DFT results

When CuZnSi2O6 (C2/c) is calculated with r2SCAN+U, the copper 3d occupation number per atom is 9.2, the Cu 3d-band center vs. VBM (occupied states) is -3.15 eV, the zinc 3d occupation number per atom is 9.9, the Zn 3d-band center vs. VBM (occupied states) is -4.23 eV, the silicon 3p occupation number per atom is 0.9 and the Si 3p-band center vs. VBM (occupied states) is -4.80 eV.
We ran r2SCAN+rVV10 on C10H20Cl2N4Pd (P21/c) and found that its nitrogen 2p occupation number per atom is 3.3, its N 2p-band center vs. VBM (occupied states) is -4.87 eV, its hydrogen 1s occupation number per atom is 0.7, its H 1s-band center vs. VBM (occupied states) is -5.80 eV, its palladium 4d occupation number per atom is 8.7 and its Pd 4d-band center vs. VBM (occupied states) is -1.93 eV.
We ran r²SCAN on SrSnV2O8 (P-3m1) and found that its oxygen 2p occupation number per atom is 4.9 and its O 2p-band center vs. VBM (occupied states) is -1.96 eV.
When Ca3NiPd (P21/m) is calculated with r²SCAN, the nickel 3d occupation number per atom is 9.1, the barycentre of the filled part of the Ni 3d band referenced to the Fermi energy is -1.70 eV, the palladium 4d occupation number per atom is 9.7 and the barycentre of the filled part of the Pd 4d band referenced to the Fermi energy is -2.91 eV.
We ran r²SCAN on Y4Pd15Bi (P4/mmm) and found that its bismuth 6p occupation number per atom is 2.9 and its barycentre of the filled part of the Bi 6p band referenced to the Fermi energy is -4.63 eV.
We ran r²SCAN on ScPd6Pb (P4/mmm) and found that its lead 6p occupation number per atom is 2.3 and its barycentre of the filled part of the Pb 6p band referenced to the Fermi energy is -4.08 eV.
When C10H10F2N2O4 (P21) is calculated with r2SCAN+rVV10, the carbon 2p occupation number per atom is 2.5, the C 2p-band center vs. VBM (occupied states) is -5.28 eV, the hydrogen 1s occupation number per atom is 0.6, the H 1s-band center vs. VBM (occupied states) is -5.62 eV, the oxygen 2p occupation number per atom is 4.6 and the O 2p-band center vs. VBM (occupied states) is -3.22 eV.
We ran r²SCAN on LaHf2Fe9 (R-3m) and found that its lanthanum 5d occupation number per atom is 2.8, its barycentre of the filled part of the La 5d band referenced to the Fermi energy is -2.55 eV, its lanthanum 4f occupation number per atom is 0.3, its barycentre of the filled part of the La 4f band referenced to the Fermi energy is -1.58 eV, its hafnium 5d occupation number per atom is 3.1 and its barycentre of the filled part of the Hf 5d band referenced to the Fermi energy is -2.32 eV.
We ran r2SCAN+rVV10 on (C6H4O2)(C6I2F4) (P-1) and found that its carbon 2p occupation number per atom is 2.5, its C 2p-band center vs. VBM (occupied states) is -5.54 eV, its hydrogen 1s occupation number per atom is 0.7, its H 1s-band center vs. VBM (occupied states) is -6.20 eV, its oxygen 2p occupation number per atom is 4.5 and its O 2p-band center vs. VBM (occupied states) is -3.88 eV.
We ran r²SCAN on Y3Ga5HfO14 (P321) and found that its yttrium 4d occupation number per atom is 1.1, its Y 4d-band center vs. VBM (occupied states) is -2.24 eV, its gallium 4s occupation number per atom is 0.5, its Ga 4s-band center vs. VBM (occupied states) is -5.11 eV, its gallium 4p occupation number per atom is 0.8 and its Ga 4p-band center vs. VBM (occupied states) is -3.04 eV.
We ran r2SCAN+rVV10 on C8H16N2O12Se2V2 (P-1) and found that its carbon 2p occupation number per atom is 2.5, its C 2p-band center vs. VBM (occupied states) is -6.82 eV, its oxygen 2p occupation number per atom is 4.7, its O 2p-band center vs. VBM (occupied states) is -4.45 eV, its selenium 4p occupation number per atom is 2.0 and its Se 4p-band center vs. VBM (occupied states) is -6.43 eV.
When C14H13NOS (P21) is calculated with r2SCAN+rVV10, the carbon 2p occupation number per atom is 2.8, the C 2p-band center vs. VBM (occupied states) is -5.34 eV, the hydrogen 1s occupation number per atom is 0.7, the H 1s-band center vs. VBM (occupied states) is -6.15 eV, the oxygen 2p occupation number per atom is 4.4 and the O 2p-band center vs. VBM (occupied states) is -3.76 eV.
When Hf2AuZn16 (R3m) is calculated with r²SCAN, the hafnium 5d occupation number per atom is 3.9, the barycentre of the filled part of the Hf 5d band referenced to the Fermi energy is -2.17 eV, the gold 5d occupation number per atom is 9.7, the barycentre of the filled part of the Au 5d band referenced to the Fermi energy is -5.33 eV, the zinc 3d occupation number per atom is 10 and the barycentre of the filled part of the Zn 3d band referenced to the Fermi energy is -8.00 eV.
We ran r²SCAN on YV6Sn2Ge4 (P6/mmm) and found that its tin 5p occupation number per atom is 2.9, its barycentre of the filled part of the Sn 5p band referenced to the Fermi energy is -2.74 eV, its germanium 4s occupation number per atom is 1.4, its barycentre of the filled part of the Ge 4s band referenced to the Fermi energy is -8.76 eV, its germanium 4p occupation number per atom is 2.9 and its barycentre of the filled part of the Ge 4p band referenced to the Fermi energy is -3.09 eV.
When FrGeAt3 (R3m) is calculated with r2SCAN+rVV10, the germanium 4s occupation number per atom is 1.9, the Ge 4s-band center vs. VBM (occupied states) is -7.55 eV, the germanium 4p occupation number per atom is 2.1, the Ge 4p-band center vs. VBM (occupied states) is -3.69 eV, the astatine 6p occupation number per atom is 5.3 and the At 6p-band center vs. VBM (occupied states) is -2.23 eV.
We ran r²SCAN on MnRuGe (P-62m) and found that its germanium 4p occupation number per atom is 3.0 and its barycentre of the filled part of the Ge 4p band referenced to the Fermi energy is -4.15 eV.
We ran r2SCAN+U on Mo3O4(PO4)3 (P-1) and found that its molybdenum 4d occupation number per atom is 3.4, its Mo 4d-band center vs. VBM (occupied states) is -5.50 eV, its phosphorus 3p occupation number per atom is 1.0, its P 3p-band center vs. VBM (occupied states) is -6.65 eV, its oxygen 2p occupation number per atom is 4.8 and its O 2p-band center vs. VBM (occupied states) is -4.26 eV.
When TiCr2Co9 (R3m) is calculated with r²SCAN, the titanium 3d occupation number per atom is 3.0, the barycentre of the filled part of the Ti 3d band referenced to the Fermi energy is -2.65 eV, the chromium 3d occupation number per atom is 5.0, the barycentre of the filled part of the Cr 3d band referenced to the Fermi energy is -2.82 eV, the cobalt 3d occupation number per atom is 7.8 and the barycentre of the filled part of the Co 3d band referenced to the Fermi energy is -2.51 eV.
We ran r²SCAN on MgPd4Pt4 (I4/mmm) and found that its palladium 4d occupation number per atom is 9.3, its barycentre of the filled part of the Pd 4d band referenced to the Fermi energy is -2.76 eV, its platinum 5d occupation number per atom is 9.0 and its barycentre of the filled part of the Pt 5d band referenced to the Fermi energy is -3.06 eV.
When Sr2AgGe (Fm-3m) is calculated with r²SCAN, the silver 4d occupation number per atom is 9.9, the barycentre of the filled part of the Ag 4d band referenced to the Fermi energy is -4.59 eV, the germanium 4s occupation number per atom is 1.7, the barycentre of the filled part of the Ge 4s band referenced to the Fermi energy is -7.49 eV, the germanium 4p occupation number per atom is 4.0 and the barycentre of the filled part of the Ge 4p band referenced to the Fermi energy is -0.99 eV.
When Ca2Rh5GeSi2 (P4/mbm) is calculated with r²SCAN, the silicon 3p occupation number per atom is 2.8 and the barycentre of the filled part of the Si 3p band referenced to the Fermi energy is -4.29 eV.
We ran r²SCAN on BaCu2Se2 (P-3m1) and found that its barium 5p occupation number per atom is 6.0, its Ba 5p-band center vs. VBM (occupied states) is -13.53 eV, its copper 3d occupation number per atom is 9.8, its Cu 3d-band center vs. VBM (occupied states) is -2.01 eV, its selenium 4p occupation number per atom is 5.2 and its Se 4p-band center vs. VBM (occupied states) is -3.63 eV.
When SrBi2O3(TeO3) (R3) is calculated with r²SCAN, the tellurium 5p occupation number per atom is 1.9, the Te 5p-band center vs. VBM (occupied states) is -4.63 eV, the oxygen 2p occupation number per atom is 5.1 and the O 2p-band center vs. VBM (occupied states) is -2.64 eV.
We ran r²SCAN on TiNbMoIr (F-43m) and found that its iridium 5d occupation number per atom is 7.8 and its barycentre of the filled part of the Ir 5d band referenced to the Fermi energy is -4.02 eV.